First-principles data

* HfTeSCl2 in Cm: LDA (remark: doubtful: it includes the strain energy of another functional's geometry) energy of mixing from HfS2Cl2 and HfTe2Cl2 in the C2/m structure 1.661 meV/atom